First-principles data

According to ωB97X-D3(BJ), gaseous AsCl2(OiPr)⁻ (doublet, anion of: dichloro(isopropoxy)arsine) has a distance from the As centre to the nearest ligand Cl atom of 2.461 Å, a longest center-to-ligand As–Cl distance of 2.510 Å, a R_As–O of 1.773 Å, an angle between two As–Cl bonds of 166 °, a smallest ∠(Cl–As–O) of 90 ° and a widest angle at arsenic between As–Cl and As–O bonds of 92 °.